Simulation summary

H2O/2OH defect from one additional water molecule in amorphous In-Ga-Zn-O (cation composition 1:3:6), at a site beside a void where it rests at charge 0 as two hydroxyls, with O bonded to Zn at 1.93 Å, Zn at 1.93 Å, and O bonded to Ga at 1.86 Å, Zn at 1.92 Å by DD-PBE0 (remark: a learned potential made the glass; not checked against measurements, and a related check on crystals missed; one site in one model; includes a lasting rearrangement of the glass) → ΔE(molecule → 2 OH) -0.67 eV
CH3C* → CH3* + C* on Al-terminated θ-CuAl2(001) by harmonic transition-state theory on optB88-vdW//rev-vdW-DF2 (remark: the same calculation in rev-vdW-DF2 missed its lab check on barriers) → log10 of the forward rate constant in s⁻¹ at 200 °C -6.6, log10 of the forward rate constant in s⁻¹ at 300 °C -3.1, log10 of the forward rate constant in s⁻¹ at 400 °C -0.6, log10 of the reverse rate constant in s⁻¹ at 300 °C, per site at unit coverages 0.1
low-density amorphous InGaZnO4 (5.24 g/cm³), O atom (bonded to 1 Ga and 2 Zn at 1.87 to 1.91 Å), no defects, quench #4 by LAK on r²SCAN geometries (remark: such values missed their lab check; a learned potential made the glass) → ¹⁷O C_Q 4.83 MHz
gaseous AlMe2(NEt2)⁻, doublet, anion of: (diethylamido)dimethylaluminium by ωB97X-D3(BJ) (remark: the ion is at best metastable) → r(Al-C) (center to ligand) 2.006 angstrom, d(Al–N) 1.854 angstrom, C-Al-C bond angle 113 °, C–Al–N angle 109 °
loss of Cl⁻ from TiCl(NH2)3 on gas-phase electron attachment to leave neutral Ti(NH2)3 by B2GP-PLYP-D3(BJ)//ωB97X-D3(BJ) (remark: not checked against measurements) → thermochemical reaction threshold ΔE(0 K) 1.12 eV
sulfur–bromine neutral-atom pair in isolation, lowest electronic state found, relative to the separated-atom limit by scalar-relativistic LDA (remark: not checked against measurements) → interatomic potential energy U(r) at r = 1.8 Å -2.186 eV, interatomic potential energy U(r) at r = 2 Å -3.593 eV
aqueous-phase Si-H cleavage reaction between NH3 and the SiH(SiH3)2-H cluster representing silicon, explicit solvation by 3 extra waters, 1 molar etchant, direct channel, not via an adduct by ωB97M-V/SMD//B3LYP-D4 (remark: this method missed its lab check; the change with temperature is unreliable; rough, as its top isn't a saddle) → maximum Gibbs energy rise from the reactants or any minimum to a later transition state at 80 °C 174.4 kJ mol⁻¹, base-10 logarithm of the per-bond Eyring rate in s⁻¹ at 80 °C and an etchant concentration of 1 mol L⁻¹ -12.9
*CH3F → *CH3 + *F over Mo(321) by r²SCAN+rVV10//rev-vdW-DF2 (remark: the same calculation in rev-vdW-DF2 missed its lab check) → activation energy from the adsorbed reactant 0.39 eV, transition-state energy referenced to the vapor-phase reactant -0.24 eV